First-principles data

According to PBEsol, a neutral interstitial copper atom in Cd5S2Se2Te (P1) (30-atom cell, from the pure elements) has a defect formation energy of 1.69 eV. At the HSE06 level, a vanadium dopant on a molybdenum site (next to 8 W) in TaW3Mo4 (Pmmm) (1 in 16) shows a substitution energy of -0.29 eV. According to MACE-MPA-0 (machine-learned potential), BaSr3La2O6 (C2) has a shear modulus (Hill average) of 41.60 GPa, a Young's modulus (Hill average) of 103.3 GPa, a highest zone-centre vibration of the computed cell of 287.4 cm⁻¹, an energy of mixing from Ba2LaO3 and Sr2LaO3 in the Immm structure of 2.581 meV/atom, a Poisson's ratio (Hill average) of 0.242 and a longitudinal speed of sound in a polycrystal of 4.629 km/s. At the HSE06 level, Ga7N3Sb3As (P1) shows a density of 6.101 g/cm³, a mean distance to the nearest neighbour of 2.188 Å, a lattice constant a of 6.494 Å, a lattice constant b of 6.506 Å, a lattice constant c of 6.540 Å and a mean distance from As to its 4 nearest neighbours of 2.475 Å. At the PBEsol level, a hydrogen dopant on an oxygen site in KTlO2 (R-3m) (1 in 26) shows a substitution energy of 2.85 eV. At the HSE06 level, the (110) surface of Sc3Pt2In (P4/mmm) (9.3 Å film) (remark: doubtful: it includes the strain energy of another functional's geometry) shows a surface energy of 1.13 J/m². At the SOGGA level, BaVNiAsP (C2221) shows a calculated band gap of 0.00 eV. According to HSE06, Ba3Ti2PbO9 (Amm2) has a calculated widest gap near the Fermi level of 1.721 eV and a calculated gap between filled and empty levels of 1.721 eV. According to AM05, the (311) surface of L12 FePd3 (Pm-3m) (4.6 Å film) has a net moment of 1.08 μB per atom. At the PBEsol level, a neutral Pd vacancy (3-fold site) in Sr3Pd4Bi2Sb2 (P-3m1) (44-atom cell) shows a density of states within about 0.4 eV of the Fermi level of 0.362 states/eV per atom. According to PET-MAD-S 1.6 (machine-learned potential), an antimony dopant on a tungsten site in NbW3CN3 (P-6m2) (1 in 9) has a substitution energy of 3.75 eV. At the HSE06 level, a neutral barium vacancy defect (10-fold site) in Ba2GaSnAs (P-1) (30-atom cell) shows a calculated widest gap near the Fermi level of 0.286 eV. At the r2SCAN+SOC level, a neutral Ti vacancy (site 2 of 2) in HfTi4C5 (R-3m) (40-atom cell) shows a density of states within about 0.4 eV of the Fermi level of 0.243 states/eV per atom. According to HSE06, a TiCu3Al2(10-10) slab (P63/mmc) (10.6 Å film) has a density of states within about 0.2 eV of the Fermi level of 0.440 states/eV per atom. According to revTPSS, a carbon dopant on an arsenic site (site 2 of 3) in InAl5As6 (P-4m2) (1 in 12) (remark: doubtful) has a net spin moment of the cell of 0.251 μB and a largest spin moment on one atom of 0.042 μB. At the r2SCAN level, a (100) surface slab of Pt8Al (about 8 Å thick ({110} on the underlying cubic axes), with Ni for the outermost Pt) shows a net moment of 0.39 μB per atom. According to PET-OMAD-S (machine-learned potential), neutral antisite germanium on the scandium sublattice in Sc2HfPd3Ge3 (Amm2) (36-atom cell, from the pure elements) has a defect formation energy of 2.95 eV. At the PBEsol level, a Ti6Ir5(010) slab (Cmmm) (19.0 Å film) shows a work function of 4.42 eV. According to HISS, an orthorhombic CrB(100) slab (8.7 Å film) has a work function of 4.08 eV. As measured, CrB (Cmcm) has a work function of 3.03 eV (298 K). At the r2SCAN level, a Ta2Co2Al(100) slab (P4/mbm) (10.2 Å film) shows a surface energy of 2.83 J/m². According to MS1, the (11-20) surface of Ba6NiAu (P-31c) (7.7 Å film) has a calculated band gap of 0.00 eV. According to PET-OMat-S (machine-learned potential), Ba2CdAsP (Ima2) has an energy of formation of -0.85 eV per atom. According to PBEsol, a germanium dopant on a gallium site (8-fold site) in BaGa3Al4 (P4/mmm) (1 in 24) has a substitution energy of 0.19 eV. According to HISS, a perovskite LaTiO3(100) slab (Pnma) (8.4 Å film) (remark: doubtful: it includes the strain energy of another functional's geometry) has a surface energy of 1.09 J/m².